splitting of Zn(C$_{2}$H$_{5}$)$_{2}$* into Zn(C$_{2}$H$_{5}$)* and C$_{2}$H$_{5}$* on the (111) face of iridium with preadsorbed fluorine at 11.6 × 10¹⁴ cm⁻², simulation cell of 1.03 nm² in the surface plane
functional: rev-vdW-DF2
remark: a reactant or product has no intact minimum; further bonds break past the saddle
Zn-C separation at the saddle point for the dissociating bond: 2.51 Å
magnitude of the imaginary frequency at the transition state in the rigid-slab approximation: 51 1/cm
net charge on the adsorbate at the saddle point (Bader partitioning): 1.39 e